DFT results

Q: What does RPBE on rescaled r²SCAN geometries give for C migration by the interstitial mechanism in V2N (space group P-31m) (on the way C takes a site of N and pushes that atom out) (remark: not checked against measurements; the lowest interstitial has a host atom off its site, which may take a high barrier to reach; in the undisturbed crystal it would dissolve less, bind to vacancies more strongly and perhaps move faster)?
A: The migration barrier for diffusion in three dimensions (without zero-point energy) is 2.65 eV and the migration barrier for diffusion in three dimensions (with zero-point energy from r2SCAN) is 2.61 eV.